Calculated properties

| Formula | Space group | Method | Mean atomic volume [Å³ per atom] |
|---|---|---|---|
| CaTc$_{2}$O$_{8}$ | P$\bar{3}$m1 | r²SCAN+rVV10 | 15.3 |
| Mn$_{3}$Cl$_{7}$F | Cm | r²SCAN+U+rVV10 | 21.7 |